DFT results

Crystal, Symmetry, System, Theory, Result, experimental value
Ba2Sb2O7, C2/m, -, HLE17, "calculated direct gap E_g,dir 3.105 eV", -
CsBe4As3, No. 123, -, PBEsol, "calculated direct gap E_g,dir 0.636 eV", -
Hf3GeO8, No. 65, -, DD-r2SCANH, "calculated direct gap E_g,dir 3.387 eV", -
Na2MnSiSe4, No. 81, -, HSE06, "calculated direct gap E_g,dir 2.897 eV; maximum local spin moment 4.421 Bohr magnetons", -
ordered GaTe0.5Se0.25S0.25, No. 160, -, B1WC, "calculated direct gap E_g,dir 1.274 eV", -
cubic SrTiO3, Pm-3m, -1.2% biaxial strain in the (111) plane, DD-r2SCANH, "calculated direct gap E_g,dir 4.139 eV", "unstrained SrTiO3 (cubic perovskite, Pm-3m): smallest direct gap = 3.75 eV"
C2H6Br5SeTa, No. 36, -, r2SCAN+rVV10+SOC, "calculated direct gap E_g,dir 2.105 eV", -
LiAgSiSSe2, No. 4, -, r2SCAN, "calculated direct gap E_g,dir 2.419 eV", -
ordered Si0.5Sn0.5, No. 216, -, LDA, "calculated direct gap E_g,dir 0.404 eV", -
KAuSe2, No. 127, -, evGW0@r2SCAN, "calculated direct gap E_g,dir 2.470 eV", -
BaSrGeS4, No. 11, uniaxial strain ε = -1.6% along [100], PBEsol, "calculated direct gap E_g,dir 2.358 eV", -
C6H8Te4, P1, at 4 GPa, evGW0@PBEsol, "calculated direct gap E_g,dir 1.362 eV", -